DFT results

Task: estimate the hybrid DFT (HSE06) result for vanadium (V, which isn't a vacancy) on Si's site next to a vacancy of Si in 4H-SiC [P63mc] (4H polytype, charge -1, spin 1, on the hexagonal site of Si and the quasi-cubic site of Si, about Cs symmetry, nucleus: Si with 4 C at 1.84 to 1.90 Å, 1.84 Å from the atom with the most spin) (remark: the isotropic part lacks core polarization).
Answer: isotropic ²⁹Si hyperfine coupling a 13.7 MHz and axial ²⁹Si hyperfine coupling b (A∥ = a + 2b) 0.17 MHz